When SmCr₄Al₈ (I4/mmm) is calculated with r²SCAN+rVV10 (remark: 4f moments left out), the magnetic moment is 0.00 μ_B/atom. When Sc₂GeSe (R3̄m) is calculated with r²SCAN, the magnetic moment is 0.00 μ_B/atom. We ran r²SCAN on Ag5Se3 (C2/m) and found that its magnetic moment is 0.00 μ_B/atom. We ran r²SCAN+U on HfTi2O6 (C2/m) and found that its magnetic moment is 0.00 μ_B/atom.